DFT results

Calculations on In/Ta co-substituted Hf0.5Zr0.5O2 (monoclinic, P21/c) with cation fractions of 6.25% and 6.25%, respectively (no applied stress, one SQS realization with cell contents Hf14Zr14In2Ta2O64) with r2SCAN+rVV10 (remark: not checked against measurements) yield a shortest lattice parameter of the pseudocubic cell of 5.105 Å, a median of the three pseudocubic lattice parameters of 5.201 Å and a longest pseudocubic lattice parameter of 5.271 Å.

With r²SCAN, we obtain for Si-doped polar orthorhombic ZrO2 (Pca2₁) with Si on 6.25% of cation sites (epitaxially strained to the (001) plane of the polar phase at -2% biaxial strain, in its own lowest-energy orientation, single Zr30Si2O64 SQS) (remark: not checked against measurements) a shortest lattice parameter of the pseudocubic cell of 4.958 Å, a median of the three pseudocubic lattice parameters of 5.129 Å and a longest pseudocubic lattice parameter of 5.222 Å.

With r²SCAN, we obtain for Sc-doped, O-deficient tetragonal HfO2 (P42/nmc) with Sc on 6.25% of cation sites and compensating vacancies on 1.56% of O sites (epitaxially strained to the (111) plane of the polar phase at -1% biaxial strain, in its own lowest-energy orientation, single Hf30Sc2O63 SQS) (remark: not checked against measurements; the tetragonal cell is distorted, and is tetragonal only on average) a shortest lattice parameter of the pseudocubic cell of 5.086 Å, a median of the three pseudocubic lattice parameters of 5.088 Å and a longest pseudocubic lattice parameter of 5.166 Å.

With PBEsol, we obtain for Ce-doped orthorhombic Pbcn HfO2 with 6.25% of cation sites doped (epitaxially strained to the (001) plane of the polar phase at -1% biaxial strain, in its own lowest-energy orientation, single Hf30Ce2O64 SQS) (remark: not checked against measurements) a shortest lattice parameter of the pseudocubic cell of 4.995 Å, a median of the three pseudocubic lattice parameters of 5.195 Å and a longest pseudocubic lattice parameter of 5.672 Å.

Calculations on N-doped monoclinic ZrO2 (P21/c) with N on 3.12% of anion sites and charge-compensating vacancies on 1.56% of O sites (Zr32O61N2 periodic cell, no epitaxial constraint, relaxed lattice) with r²SCAN (remark: not checked against measurements) yield a shortest lattice parameter of the pseudocubic cell of 5.164 Å, a median of the three pseudocubic lattice parameters of 5.223 Å and a longest pseudocubic lattice parameter of 5.334 Å.

With r2SCAN+rVV10, we obtain for Sc-doped, O-deficient tetragonal HfO2 (P42/nmc) with Sc on 18.8% of cation sites and compensating vacancies on 4.69% of O sites (no applied stress, one SQS realization with cell contents Hf26Sc6O61) (remark: not checked against measurements; the tetragonal cell is distorted, and is tetragonal only on average; nearer to cubic than to tetragonal) a shortest lattice parameter of the pseudocubic cell of 5.062 Å, a median of the three pseudocubic lattice parameters of 5.066 Å and a longest pseudocubic lattice parameter of 5.081 Å.

Calculations on Be-doped, O-deficient tetragonal ZrO2 (P42/nmc) with Be on 3.12% of cation sites and compensating vacancies on 1.56% of O sites (epitaxially strained to the (111) plane of the polar phase at 0% biaxial strain, in its own lowest-energy orientation, single Zr31BeO63 SQS) with LDA (remark: not checked against measurements) yield a shortest lattice parameter of the pseudocubic cell of 5.029 Å, a median of the three pseudocubic lattice parameters of 5.038 Å and a longest pseudocubic lattice parameter of 5.116 Å.

With LDA, we obtain for antipolar orthorhombic (Pbca) ZrO2 with Ce on 6.25% of the cation sites (clamped to the polar phase's (111) plane at +3% biaxial strain, in its own lowest orientation, one quasi-random Zr30Ce2O64 cell) (remark: not checked against measurements) a shortest lattice parameter of the pseudocubic cell of 5.095 Å, a median of the three pseudocubic lattice parameters of 5.109 Å and a longest pseudocubic lattice parameter of 5.283 Å.

With r²SCAN, we obtain for Ti-doped t-ZrO2 (P42/nmc, 6.25% Ti on cation sites) (epitaxially strained to the (111) plane of the polar phase at -1% biaxial strain, in its own lowest-energy orientation, single Zr30Ti2O64 SQS) (remark: not checked against measurements) a shortest lattice parameter of the pseudocubic cell of 5.079 Å, a median of the three pseudocubic lattice parameters of 5.082 Å and a longest pseudocubic lattice parameter of 5.252 Å.

With r2SCAN+rVV10, we obtain for tetragonal (P42/nmc) ZrO2 with Y on 6.25% of the cation sites, Sc on 6.25% of the cation sites and compensating vacancies on 3.12% of the O sites (stress-free, one quasi-random Zr28Y2Sc2O62 cell) (remark: not checked against measurements) a shortest lattice parameter of the pseudocubic cell of 5.102 Å, a median of the three pseudocubic lattice parameters of 5.111 Å and a longest pseudocubic lattice parameter of 5.140 Å.

With HSE06, we obtain for monoclinic ZrO2 (space group P21/c) with 12.5% Ce on the cation sublattice, the dopants stacked plane by plane in adjacent cation planes perpendicular to the c axis of the polar phase (Zr28Ce4O64 periodic cell, no epitaxial constraint, relaxed lattice) (remark: not checked against measurements) a shortest lattice parameter of the pseudocubic cell of 5.202 Å, a median of the three pseudocubic lattice parameters of 5.229 Å and a longest pseudocubic lattice parameter of 5.381 Å.

Calculations on Y-substituted Pbca ZrO2 (antipolar orthorhombic), Y/(all cations) = 18.8%, compensating O vacancy site fraction = 4.69% (no applied stress, one SQS realization with cell contents Zr26Y6O61) with r2SCAN+rVV10 (remark: the antipolar phase is strongly distorted; a more distorted form of the stress-free antipolar phase is lower) yield a shortest lattice parameter of the pseudocubic cell of 5.101 Å, a median of the three pseudocubic lattice parameters of 5.159 Å and a longest pseudocubic lattice parameter of 5.254 Å.

With LDA, we obtain for polar orthorhombic (Pca21) Hf0.5Zr0.5O2 with Sc on 6.25% of the cation sites and compensating vacancies on 1.56% of the O sites (clamped to the polar phase's (001) plane at +2% biaxial strain, in its own lowest orientation, one quasi-random Hf15Zr15Sc2O63 cell) (remark: not checked against measurements) a shortest lattice parameter of the pseudocubic cell of 4.932 Å, a median of the three pseudocubic lattice parameters of 5.096 Å and a longest pseudocubic lattice parameter of 5.291 Å.

Calculations on tetragonal (P42/nmc) ZrO2 with Ta on 6.25% of the cation sites and N on 3.12% of the anion sites (stress-free, one quasi-random Zr30Ta2O62N2 cell) with HSE06 (remark: not checked against measurements) yield a shortest lattice parameter of the pseudocubic cell of 5.076 Å, a median of the three pseudocubic lattice parameters of 5.076 Å and a longest pseudocubic lattice parameter of 5.221 Å.

Calculations on the antipolar Pbca polymorph of Hf0.5Zr0.5O2 co-substituted with aluminum (12.5% of metal sites) and titanium (6.25% of metal sites) and compensated by oxygen vacancies (3.12% of oxygen sites) (no applied stress, one SQS realization with cell contents Hf13Zr13Al4Ti2O62) with r²SCAN (remark: not checked against measurements) yield a shortest lattice parameter of the pseudocubic cell of 5.020 Å, a median of the three pseudocubic lattice parameters of 5.032 Å and a longest pseudocubic lattice parameter of 5.166 Å.

Calculations on Ca-substituted Pbca ZrO2 (antipolar orthorhombic), Ca/(all cations) = 3.12%, compensating O vacancy site fraction = 1.56% (epitaxially strained to the (111) plane of the polar phase at -3% biaxial strain, in its own lowest-energy orientation, single Zr31CaO63 SQS) with PBEsol (remark: not checked against measurements) yield a shortest lattice parameter of the pseudocubic cell of 4.983 Å, a median of the three pseudocubic lattice parameters of 5.047 Å and a longest pseudocubic lattice parameter of 5.194 Å.

Calculations on monoclinic (P21/c) HfO2 with Ca on 3.12% of the cation sites and compensating vacancies on 1.56% of the O sites (clamped to the polar phase's (111) plane at +1% biaxial strain, in its own lowest orientation, one quasi-random Hf31CaO63 cell) with r2SCAN+rVV10 (remark: not checked against measurements) yield a shortest lattice parameter of the pseudocubic cell of 4.920 Å, a median of the three pseudocubic lattice parameters of 5.079 Å and a longest pseudocubic lattice parameter of 5.283 Å.

With LDA, we obtain for antipolar orthorhombic (Pbca) Hf0.5Zr0.5O2 with Y on 6.25% of the cation sites and compensating vacancies on 1.56% of the O sites (clamped to the polar phase's (111) plane at 0% biaxial strain, in its own lowest orientation, one quasi-random Hf15Zr15Y2O63 cell) (remark: not checked against measurements) a shortest lattice parameter of the pseudocubic cell of 4.990 Å, a median of the three pseudocubic lattice parameters of 5.046 Å and a longest pseudocubic lattice parameter of 5.202 Å.

Calculations on HfO2 in the antipolar Pbca structure with a cation-site Sn doping level of 6.25% (no applied stress, one SQS realization with cell contents Hf30Sn2O64) with LDA (remark: not checked against measurements) yield a shortest lattice parameter of the pseudocubic cell of 4.950 Å, a median of the three pseudocubic lattice parameters of 5.003 Å and a longest pseudocubic lattice parameter of 5.176 Å.

With r2SCAN+rVV10, we obtain for non-polar orthorhombic (Pbcn) HfO2 with uncompensated vacancies on 1.56% of the O sites (epitaxially constrained to the polar phase's -2% biaxially strained (001) plane, in its own most stable orientation, Hf32O63 cell) (remark: not checked against measurements) a shortest lattice parameter of the pseudocubic cell of 4.916 Å, a median of the three pseudocubic lattice parameters of 5.125 Å and a longest pseudocubic lattice parameter of 5.709 Å.

With HSE06, we obtain for Ge-doped t-Hf0.5Zr0.5O2 (P42/nmc, 25% Ge on cation sites) (no applied stress, one SQS realization with cell contents Hf12Zr12Ge8O64) (remark: not checked against measurements; the tetragonal cell is distorted, and is tetragonal only on average) a shortest lattice parameter of the pseudocubic cell of 4.961 Å, a median of the three pseudocubic lattice parameters of 5.019 Å and a longest pseudocubic lattice parameter of 5.303 Å.

Calculations on Al/Ta co-substituted ZrO2 (monoclinic, P21/c) with cation fractions of 6.25% and 6.25%, respectively (no applied stress, one SQS realization with cell contents Zr28Al2Ta2O64) with PBEsol (remark: not checked against measurements) yield a shortest lattice parameter of the pseudocubic cell of 5.098 Å, a median of the three pseudocubic lattice parameters of 5.154 Å and a longest pseudocubic lattice parameter of 5.295 Å.

With LDA, we obtain for the P21/c monoclinic phase of Hf0.5Zr0.5O2 with Zn dopants at 6.25% of cation sites and charge-neutralizing O vacancies at 3.12% of sites (no applied stress, one SQS realization with cell contents Hf15Zr15Zn2O62) (remark: not checked against measurements) a shortest lattice parameter of the pseudocubic cell of 5.076 Å, a median of the three pseudocubic lattice parameters of 5.141 Å and a longest pseudocubic lattice parameter of 5.229 Å.

With r2SCAN+rVV10, we obtain for P21/c Hf0.5Zr0.5O2 (epitaxially strained to the (011) plane of the polar phase at -1% biaxial strain, in its own lowest-energy orientation, single Hf16Zr16O64 SQS) (remark: not checked against measurements) a shortest lattice parameter of the pseudocubic cell of 5.116 Å, a median of the three pseudocubic lattice parameters of 5.198 Å and a longest pseudocubic lattice parameter of 5.391 Å.

With LDA, we obtain for tetragonal (P42/nmc) ZrO2 with La on 12.5% of the cation sites, Ti on 6.25% of the cation sites and compensating vacancies on 3.12% of the O sites (stress-free, one quasi-random Zr26La4Ti2O62 cell) (remark: not checked against measurements; the tetragonal cell is distorted, and is tetragonal only on average) a shortest lattice parameter of the pseudocubic cell of 5.092 Å, a median of the three pseudocubic lattice parameters of 5.123 Å and a longest pseudocubic lattice parameter of 5.135 Å.

With LDA, we obtain for Si-doped polar orthorhombic HfO2 (Pca2₁) with Si on 6.25% of cation sites (epitaxially strained to the (001) plane of the polar phase at +2% biaxial strain, in its own lowest-energy orientation, single Hf30Si2O64 SQS) (remark: not checked against measurements) a shortest lattice parameter of the pseudocubic cell of 4.887 Å, a median of the three pseudocubic lattice parameters of 5.047 Å and a longest pseudocubic lattice parameter of 5.311 Å.

Calculations on tetragonal (P42/nmc) HfO2 with La on 12.5% of the cation sites and Ta on 12.5% of the cation sites (stress-free, one quasi-random Hf24La4Ta4O64 cell) with LDA (remark: not checked against measurements; the tetragonal cell is distorted, and is tetragonal only on average) yield a shortest lattice parameter of the pseudocubic cell of 5.083 Å, a median of the three pseudocubic lattice parameters of 5.101 Å and a longest pseudocubic lattice parameter of 5.156 Å.

Calculations on monoclinic (P21/c) HfO2 with uncompensated vacancies on 3.12% of the O sites (clamped to the polar phase's (001) plane at -2% biaxial strain, in its own lowest orientation, Hf32O62 cell) with r²SCAN (remark: not checked against measurements) yield a shortest lattice parameter of the pseudocubic cell of 4.927 Å, a median of the three pseudocubic lattice parameters of 5.140 Å and a longest pseudocubic lattice parameter of 5.351 Å.

With PBEsol, we obtain for monoclinic ZrO2 (P21/c) alloyed with Te at 12.5% of the metal sites (no applied stress, one SQS realization with cell contents Zr28Te4O64) (remark: not checked against measurements) a shortest lattice parameter of the pseudocubic cell of 5.170 Å, a median of the three pseudocubic lattice parameters of 5.211 Å and a longest pseudocubic lattice parameter of 5.363 Å.

With PBEsol, we obtain for Y,F-codoped monoclinic ZrO2 (P21/c) with Y on 3.12% of cation sites and F on 1.56% of anion sites (no applied stress, one SQS realization with cell contents Zr31YO63F) (remark: not checked against measurements) a shortest lattice parameter of the pseudocubic cell of 5.141 Å, a median of the three pseudocubic lattice parameters of 5.215 Å and a longest pseudocubic lattice parameter of 5.307 Å.

Calculations on monoclinic (P21/c) Hf0.25Zr0.75O2 with Ge on 3.12% of the cation sites (stress-free, one quasi-random Zr24Hf7GeO64 cell) with PBEsol (remark: not checked against measurements) yield a shortest lattice parameter of the pseudocubic cell of 5.114 Å, a median of the three pseudocubic lattice parameters of 5.179 Å and a longest pseudocubic lattice parameter of 5.304 Å.

Calculations on tetragonal (P42/nmc) ZrO2 with Nd on 6.25% of the cation sites and compensating vacancies on 1.56% of the O sites (clamped to the polar phase's (001) plane at +2% biaxial strain, in its own lowest orientation, one quasi-random Zr30Nd2O63 cell) with r²SCAN (remark: not checked against measurements; the tetragonal cell is distorted, and is tetragonal only on average) yield a shortest lattice parameter of the pseudocubic cell of 5.118 Å, a median of the three pseudocubic lattice parameters of 5.198 Å and a longest pseudocubic lattice parameter of 5.417 Å.